* gaseous SnI2⁺, doublet, rearranged, cation of: tin diiodide: ωB97X-D3(BJ) shortest Sn-I distance 2.723 Å, I-Sn-I angle 71 degrees